Simulation summary

compound  space group  functional  result
HfS$_4$Ti  C2/m  r2SCAN+rVV10  b-axis electron effective mass 0.37 m_e; m$_e$* (10° from c*) 1.0 m_e; electron effective mass along a direction 10° from [100] 2.4 m_e
Cd$_2$F$_8$KMo  P2/m  r2SCAN+U  b-axis electron effective mass 0.55 m_e; effective mass m$_n$* for electrons 21° away from [10$\bar{1}$] 0.59 m_e; effective mass m$_n$* for electrons 18° away from [101] 0.66 m_e
BiO$_{19}$Ta$_7$  P$\bar{6}$c2  r2SCAN  electron effective mass in the ab plane 3.3 m_e; effective mass of electrons along the crystallographic c axis 6.4 m_e
As$_6$Ca$_3$UY$_2$  C2/m  r2SCAN+rVV10  b-axis electron effective mass 13 m_e; electron effective mass along a direction 3° from [100] 16 m_e; m$_e$* (3° from c*) 21 m_e
Bi$_2$Na$_3$Se$_6$Tm  C2/m  r2SCAN+rVV10  b-axis electron effective mass 0.31 m_e; a-axis electron effective mass 0.32 m_e; electron effective mass perpendicular to the ab plane 11 m_e
MgO$_4$Se  Cmce  r2SCAN  effective mass of electrons along the crystallographic c axis 0.37 m_e; b-axis electron effective mass 0.53 m_e; a-axis electron effective mass 0.55 m_e
Na2Ag2NpSe4  C2/m  r2SCAN  b-axis electron effective mass 4.2 m_e; effective electron mass at 15° to the a* axis 5.9 m_e; electron effective mass along a direction 15° from [001] 11 m_e
Ca$_4$N$_2$S  Cmcm  r2SCAN  b-axis electron effective mass 0.50 m_e; a-axis electron effective mass 0.52 m_e; effective mass of electrons along the crystallographic c axis 0.60 m_e
C$_{20}$H$_{16}$Cl$_2$O$_4$S$_2$  P$\bar{1}$  r2SCAN+rVV10  effective mass m$_n$* for electrons 7° away from [011] 3.9 m_e; effective mass m$_n$* for electrons 24° away from [1$\bar{1}$1] 19 m_e; effective electron mass at 16° to the a* axis 32 m_e
brannerite-type MgV2O6  C2/m  r2SCAN  b-axis electron effective mass 1.8 m_e; effective electron mass at 6° to the a* axis 4.9 m_e; electron effective mass along a direction 6° from [001] 17 m_e
TlMo(AsO4)2  P-1  r2SCAN+U  conduction-band effective mass at 5° to the b direction 1.7 m_e; effective electron mass at 10° to the a* axis 5.4 m_e; m$_e$* (3° from c*) 22 m_e
Cl$_6$PbTlV  P312  r2SCAN+U+rVV10  electron effective mass in the ab plane 9.2 m_e; effective mass of electrons along the crystallographic c axis 4.8 m_e
B$_4$Ba$_5$F$_2$O$_{12}$Zn$_2$  C2/c  r2SCAN  b-axis electron effective mass 0.46 m_e; electron effective mass along a direction 2° from [001] 0.62 m_e; effective electron mass at 2° to the a* axis 0.86 m_e
C$_{16}$H$_{14}$N$_2$O$_{10}$  P$\bar{1}$  r2SCAN+rVV10  effective mass m$_n$* for electrons 6° away from [110] 1.3 m_e; effective mass m$_n$* for electrons 6° away from [1$\bar{1}$0] 22 m_e
Br$_{10}$Mg$_3$Rb$_4$  I4/mmm  r2SCAN+rVV10  electron effective mass in the ab plane 0.33 m_e; effective mass of electrons along the crystallographic c axis 1.6 m_e
F$_4$LiRu  P2$_1$/c  r2SCAN  b-axis electron effective mass 14 m_e; electron effective mass along a direction 8° from [001] 20 m_e; effective electron mass at 8° to the a* axis 32 m_e
KCuF6  R-3m  r2SCAN  electron effective mass in the ab plane 2.7 m_e; effective mass of electrons along the crystallographic c axis 14 m_e
Bi$_3$InSe$_6$  R3m  r2SCAN+rVV10  electron effective mass in the ab plane 0.15 m_e; effective mass of electrons along the crystallographic c axis 0.59 m_e
Li$_7$S$_6$U  R3  r2SCAN  electron effective mass in the ab plane 15 m_e
AlPTe$_4$  P$\bar{4}$2c  r2SCAN+rVV10  electron effective mass in the ab plane 0.57 m_e; effective mass of electrons along the crystallographic c axis 0.41 m_e
RbIF8  P4/nmm  r2SCAN  electron effective mass in the ab plane 1.2 m_e; effective mass of electrons along the crystallographic c axis 1.4 m_e
BiInS3  Pnma  r2SCAN+rVV10  b-axis electron effective mass 0.25 m_e; effective mass of electrons along the crystallographic c axis 0.41 m_e; a-axis electron effective mass 1.2 m_e
C$_{18}$H$_{36}$La$_2$O$_{18}$S$_6$  P$\bar{1}$  r2SCAN+rVV10  electron effective mass along a direction 14° from [100] 23 m_e; electron effective mass m* along a direction tilted 21° from the reciprocal axis b* 27 m_e; electron effective mass along a direction 16° from [001] 32 m_e
CaO$_8$P$_2$V  C2/m  r2SCAN+U  a-axis electron effective mass 5.1 m_e; b-axis electron effective mass 7.7 m_e; electron effective mass perpendicular to the ab plane 50 m_e
FLaSe$_2$  Cm  r2SCAN  electron effective mass along a direction 11° from [100] 0.21 m_e; b-axis electron effective mass 0.58 m_e; m$_e$* (11° from c*) 1.1 m_e
N$_2$NaNb  R$\bar{3}$m  r2SCAN  electron effective mass in the ab plane 0.58 m_e; effective mass of electrons along the crystallographic c axis 1.1 m_e
YbBiO4  P2/c  r2SCAN  electron effective mass along a direction 3° from [100] 0.24 m_e; m$_e$* (3° from c*) 0.41 m_e; b-axis electron effective mass 0.48 m_e
CaSn$_2$SrTe$_4$  P2/m  r2SCAN+rVV10  electron effective mass along a direction 2° from [100] 0.20 m_e; b-axis electron effective mass 0.23 m_e; m$_e$* (2° from c*) 1.5 m_e
Cl$_8$NaPb$_2$Tl  P2/m  r2SCAN+rVV10  effective mass m$_n$* for electrons 15° away from [101] 1.2 m_e; effective mass m$_n$* for electrons 18° away from [10$\bar{1}$] 1.6 m_e; b-axis electron effective mass 4.8 m_e
Cl$_2$Cs$_2$H$_2$Sr  I4/mmm  r2SCAN+rVV10  electron effective mass in the ab plane 0.92 m_e; effective mass of electrons along the crystallographic c axis 23 m_e
AgMgCr2O8  C2/m  r2SCAN  b-axis electron effective mass 9.6 m_e; effective mass m$_n$* for electrons 7° away from [10$\bar{1}$] 11 m_e; effective mass m$_n$* for electrons 11° away from [101] 44 m_e
Li3YSe3  R-3  r2SCAN  electron effective mass in the ab plane 0.91 m_e; effective mass of electrons along the crystallographic c axis 4.2 m_e